InAl4P4Sb [R3m] (+3% uniaxial strain along [11-20], other dimensions held) was studied in GGA-PBEsol (remark: doubtful: the gap is so narrow that the bands may be crossed or inverted), where its computed energy band gap equals 0.11 eV.